Formula  Symmetry  Case  Method  Remark  Result
Mo  Im-3m  Cu on Mo's site at the 1/2⟨111⟩ screw dislocation, Burgers vector 1/2⟨111⟩, line along ⟨111⟩, one defect per 8.1 Å of line  PBEsol  -  Cu nearest-neighbour distance at the dislocation core 2.62 Å; Löwdin Q(Cu), core site 0.58 e; lowest-energy site to core center distance 1.6 Å; percentage excess in Voronoi volume at its preferred site in the pristine core 3.3 %
amorphous gallium-zinc oxide (1:5 Ga:Zn)  -  Zn atom (neighbours O at 1.88, 1.92, 1.99 and 2.20 Å; nearest metal Zn at 2.62 Å; 4.67 Å from the defect) at an O vacancy (charge +1; the missing O was bonded to 5 Zn; nearest metals Zn at 2.2 Å, Zn at 2.2 Å, Zn at 2.3 Å, Zn at 2.4 Å and Zn at 2.7 Å)  LAK on r2SCAN geometries  a learned potential made the glass; it may ionize in a larger cell; this form is never the stable one in HSE06  atomic s spin population ρ_s in the PAW sphere 0.003 electrons; p-orbital spin population in the atom's PAW sphere 0.003 electrons; net spin of d character in the atom's projector augmented-wave sphere 0.002 electrons
rutile GeO2  P42/mnm  Cu on Ge's site, charge -1, spin 1, about D2h symmetry, nucleus: O with 2 Ge at 1.84 Å and 1 Cu at 1.96 Å, 1.96 Å from the atom with the most spin, mean of 2 alike  r2SCAN on HSE06 geometries  -  ¹⁷O quadrupolar coupling constant C_Q 8.30 MHz; integrated spin magnetization in the atom's Voronoi volume 0.116 electrons
surface step [AlH2(acac)]_ads → [AlH2]_ads + [acac]_ads on the Al/Co-terminated (110) facet of CoAl  -  acac: acetylacetonate  harmonic transition-state theory on RPBE//rev-vdW-DF2  a much lower path may exist  log10 of the forward rate coefficient in s⁻¹ at 200 °C -18.8; log10 of the forward rate coefficient in s⁻¹ at 300 °C -13.6; log10 of the forward rate coefficient in s⁻¹ at 400 °C -9.9; base-10 logarithm of the per-site reverse rate constant in s⁻¹ at 300 °C and unit coverages 5.4; log10 of the reactive sticking probability at 300 °C -9.9